According to r²SCAN and r²SCAN+rVV10, AlAg₂SbTe₄ (space group I4̄, #82) (remark: signs depend on the cell's orientation) has an electrons' part of the Pockels coefficient (r63) of 3.56 pm/V, an electrons' part of the Pockels coefficient (r13) of -1.51 pm/V, an electrons' part of the Pockels coefficient (r51) of -1.47 pm/V and an electrons' part of the Pockels coefficient (r41) of 3.47 pm/V.
At the r2SCAN meta-GGA level, GeB₄O₇ (space group Pmn2₁, #31) (remark: signs depend on the cell's orientation) shows an electrons' part of the Pockels coefficient (r42) of 0.54 pm/V, an electrons' part of the Pockels coefficient (r33) of -0.36 pm/V, an electrons' part of the Pockels coefficient (r51) of 0.41 pm/V, an electrons' part of the Pockels coefficient (r13) of 0.39 pm/V and an electrons' part of the Pockels coefficient (r23) of 0.52 pm/V.
According to r2SCAN meta-GGA, Y₁₅LaO₂₄ (space group C2, #5) (remark: signs depend on the cell's orientation) has an electrons' part of the Pockels coefficient (r32) of 0.02 pm/V, an electrons' part of the Pockels coefficient (r61) of -0.08 pm/V, an electrons' part of the Pockels coefficient (r22) of 0.02 pm/V, an electrons' part of the Pockels coefficient (r43) of 0.02 pm/V, an electrons' part of the Pockels coefficient (r12) of -0.08 pm/V and an electrons' part of the Pockels coefficient (r63) of 0.00 pm/V.
According to r2SCAN meta-GGA, Ti₃Bi₄O₁₂ (space group Pc, #7) (remark: signs depend on the cell's orientation) has an electrons' part of the Pockels coefficient (r33) of -1.68 pm/V, an electrons' part of the Pockels coefficient (r23) of -0.02 pm/V, an electrons' part of the Pockels coefficient (r13) of -0.33 pm/V, an electrons' part of the Pockels coefficient (r42) of -0.02 pm/V, an electrons' part of the Pockels coefficient (r51) of -0.33 pm/V and an electrons' part of the Pockels coefficient (r62) of -0.09 pm/V.
At the r2SCAN meta-GGA level, Cu2MgSiSe2S2 (space group C2) (remark: signs depend on the cell's orientation) shows an electrons' part of the Pockels coefficient (r63) of -0.33 pm/V, an electrons' part of the Pockels coefficient (r32) of -0.33 pm/V, an electrons' part of the Pockels coefficient (r52) of -0.33 pm/V, an electrons' part of the Pockels coefficient (r12) of 0.29 pm/V, an electrons' part of the Pockels coefficient (r43) of -0.35 pm/V and an electrons' part of the Pockels coefficient (r61) of 0.29 pm/V.
According to r²SCAN and r²SCAN+rVV10, SrGeSe₂ (space group Pmc2₁, #26) (remark: signs depend on the cell's orientation) has an electrons' part of the Pockels coefficient (r51) of 2.74 pm/V, an electrons' part of the Pockels coefficient (r33) of 1.57 pm/V, an electrons' part of the Pockels coefficient (r13) of 1.62 pm/V, an electrons' part of the Pockels coefficient (r42) of 0.34 pm/V and an electrons' part of the Pockels coefficient (r23) of 0.30 pm/V.
According to r²SCAN and r²SCAN+rVV10, SnSiSe₄ (space group P4̄2c, #112) (remark: signs depend on the cell's orientation) has an electrons' part of the Pockels coefficient (r41) of -2.00 pm/V and an electrons' part of the Pockels coefficient (r63) of -2.06 pm/V.
At the r²SCAN and r²SCAN+rVV10 level, SrBaTeSe (space group R3m, #160) (remark: signs depend on the cell's orientation) shows an electrons' part of the Pockels coefficient (r51) of 0.13 pm/V, an electrons' part of the Pockels coefficient (r13) of 0.13 pm/V, an electrons' part of the Pockels coefficient (r22) of -0.20 pm/V and an electrons' part of the Pockels coefficient (r33) of -0.23 pm/V.
At the r2SCAN meta-GGA level, CsCa(CO3)F (space group P-62m) (remark: signs depend on the cell's orientation) shows an electrons' part of the Pockels coefficient (r11) of -0.80 pm/V.
According to r²SCAN and r²SCAN+rVV10, Ba₅As₂O₂ (space group Ima2, #46) (remark: signs depend on the cell's orientation) has an electrons' part of the Pockels coefficient (r23) of -0.15 pm/V, an electrons' part of the Pockels coefficient (r51) of -1.17 pm/V, an electrons' part of the Pockels coefficient (r33) of -3.10 pm/V, an electrons' part of the Pockels coefficient (r42) of -0.16 pm/V and an electrons' part of the Pockels coefficient (r13) of -1.19 pm/V.
At the r2SCAN meta-GGA level, In₂ScBiO₆ (space group R3, #146) (remark: signs depend on the cell's orientation) shows an electrons' part of the Pockels coefficient (r13) of -0.14 pm/V, an electrons' part of the Pockels coefficient (r33) of 0.15 pm/V, an electrons' part of the Pockels coefficient (r22) of 0.05 pm/V, an electrons' part of the Pockels coefficient (r11) of 0.12 pm/V, an electrons' part of the Pockels coefficient (r51) of -0.14 pm/V and an electrons' part of the Pockels coefficient (r41) of 0.00 pm/V.
According to r2SCAN meta-GGA, CaAl12O19 (space group P63mc) (remark: signs depend on the cell's orientation) has an electrons' part of the Pockels coefficient (r33) of 0.03 pm/V, an electrons' part of the Pockels coefficient (r51) of -0.04 pm/V and an electrons' part of the Pockels coefficient (r13) of -0.04 pm/V.